Calculations on an O atom (neighbours Ga at 1.85 Å (which has 4 O), In at 2.15 Å (5 O), In at 2.28 Å (6 O)) in non-crystalline In–Ga–Zn oxide with [In]:[Ga]:[Zn] = 3:2:1 (no defects, quench #6, broadening = 1 eV, energy calibrated to expt. ZnO peak) with r²SCAN with half a core hole (remark: such values missed their lab check; a learned potential made the glass) yield an onset of the O K-edge absorption (where the cross-section reaches 0.25 Mb) of 531.53 eV, a centroid of the O K-edge absorption (over 528 to 548 eV) of 538.37 eV, a peak energy of the O K-edge absorption (1st of 2 peaks) of 533.3 eV and a peak energy of the O K-edge absorption (2nd of 2 peaks) of 537.2 eV. Calculations on an O atom (neighbours Ga at 1.85 Å (which has 4 O), Ga at 1.89 Å (4 O), Ga at 1.96 Å (5 O)) in a-In-Ga-O (cation ratio In:Ga = 1:2) (no defects, quench #2, broadening = 1 eV, energy calibrated to expt. ZnO peak) with r²SCAN with half a core hole (remark: such values missed their lab check; a learned potential made the glass) yield an onset of the O K-edge absorption (where the cross-section reaches 0.25 Mb) of 532.79 eV, a centroid of the O K-edge absorption (over 528 to 548 eV) of 539.41 eV, a peak energy of the O K-edge absorption (1st of 3 peaks) of 535.4 eV, a peak energy of the O K-edge absorption (2nd of 3 peaks) of 538.6 eV and a peak energy of the O K-edge absorption (3rd of 3 peaks) of 540.7 eV.